1. C_O near the interface of an a-SiO2 layer on a-InGaZnO4 (model #2), 6.6 Å into the amorphous InGaZnO4 from interface 1: HISS (remark: one site in one model; the glass itself may hold the carrier; includes a wider rearrangement of the stack; an unsure charge correction; the same calculation in HSE06 missed its lab check) thermodynamic transition level ε(+6/+4) relative to the valence band maximum of amorphous InGaZnO4 3.23 eV